DFT results

When Y2AgAuTi4O12 (space group Pm) is calculated with GGA-PBE (remark: doubtful: it includes the strain energy of another functional's geometry), the E_mix (ref. YAuTi2O6 and YAgTi2O6, both Pmn21) is 4.088 meV atom⁻¹.